* HfZrCSi (space group Pmn2₁): optB88-vdW density of states within about 0.2 eV of the Fermi level 0.482 states/eV per atom
* Ba (space group Cmcm): MS1 density of states within about 0.2 eV of the Fermi level 1.261 states/eV per atom, mean Fermi velocity 2.913 10⁵ m/s
* Ti2VSi2 (space group P4/mbm), +1% uniaxial strain along [110], other dimensions held: optB86b-vdW density of states within about 0.2 eV of the Fermi level 0.567 states/eV per atom
* BaCd₂AuZn (space group I4mm): rev-vdW-DF2 density of states within about 0.2 eV of the Fermi level 0.609 states/eV per atom
* L12 ZrAl₃ (space group Pm3̄m): LDA density of states within about 0.2 eV of the Fermi level 0.452 states/eV per atom, mean Fermi velocity 7.172 10⁵ m/s
* SrAu4P2 (space group R-3m): r2SCAN+D3(BJ) density of states within about 0.2 eV of the Fermi level 0.170 states/eV per atom
* rock-salt TiC (space group Fm-3m): r2SCAN+SOC density of states within about 0.2 eV of the Fermi level 0.127 states/eV per atom
* WMoIrCo (space group Pmmm), -1.2% biaxial strain in the (001) plane: r2SCAN density of states within about 0.2 eV of the Fermi level 0.525 states/eV per atom, mean Fermi velocity 6.164 10⁵ m/s, energy relative to the unstrained cell 7.235 meV/atom, mean in-plane stress, positive in tension -6.949 GPa
* V2MoRu (space group Fm-3m), on the lattice of Nb2MoRu: WC density of states within about 0.2 eV of the Fermi level 0.679 states/eV per atom
* ScIrRhSi2 (space group I-4m2): rSCAN density of states within about 0.2 eV of the Fermi level 0.369 states/eV per atom
* MgC2 (space group P6/mmm), on the lattice of MgB2: PBEsol density of states within about 0.2 eV of the Fermi level 0.423 states/eV per atom, mean Fermi velocity 7.602 10⁵ m/s
* ScAuGe (space group P6₃mc), uniaxial strain ε = -0.5% along [112̄0]: MS-PBEl density of states within about 0.2 eV of the Fermi level 0.320 states/eV per atom
* Sc₂NiSb (space group Amm2): LDA density of states within about 0.2 eV of the Fermi level 0.626 states/eV per atom, mean Fermi velocity 2.879 10⁵ m/s
* SbTe₂ (space group C2/m): LDA density of states within about 0.2 eV of the Fermi level 0.424 states/eV per atom
* SrAuSb (space group P6̄m2), uniaxial strain ε = +1.6% along [112̄0]: HSE06 density of states within about 0.2 eV of the Fermi level 0.069 states/eV per atom, energy relative to the unstrained cell 2.303 meV/atom, uniaxial stress, positive in tension 1.654 GPa
* L10 PtPd: TPSS density of states within about 0.2 eV of the Fermi level 1.825 states/eV per atom, mean Fermi velocity 3.356 10⁵ m/s, energy relative to the CuPt type structure 5.05 meV/atom
* Y₃PdHg₂ (space group P3̄m1): WC density of states within about 0.2 eV of the Fermi level 0.595 states/eV per atom
* PtNiSi (space group F-43m), on the lattice of PtPdSi: MS-PBEl (remark: doubtful) density of states within about 0.2 eV of the Fermi level 0.449 states/eV per atom, mean Fermi velocity 6.047 10⁵ m/s, largest spin moment on one atom 0.275 μB
* VN₂S₆ (space group R3), (0001)-plane biaxial strain: +0.75%: SOGGA11 density of states within about 0.2 eV of the Fermi level 0.385 states/eV per atom
* NbWSnP (space group Imm2): TM density of states within about 0.2 eV of the Fermi level 0.267 states/eV per atom, mean Fermi velocity 4.680 10⁵ m/s
* YPt2Al (space group P63/mmc): r2SCAN density of states within about 0.2 eV of the Fermi level 0.493 states/eV per atom
* KNiF₂Cl₂ (space group P4/mmm), same cell size and shape as KTiF₂Cl₂: PBEsol+U density of states within about 0.2 eV of the Fermi level 0.199 states/eV per atom
* MoCrB2 (space group Amm2): TPSS density of states within about 0.2 eV of the Fermi level 0.571 states/eV per atom, mean Fermi velocity 4.115 10⁵ m/s
* Ge3Si2C (space group P3m1), +2.4% biaxial strain in the (11-20) plane: LDA density of states within about 0.2 eV of the Fermi level 0.106 states/eV per atom, energy relative to the unstrained cell 13.15 meV/atom, mean in-plane stress, positive in tension 4.714 GPa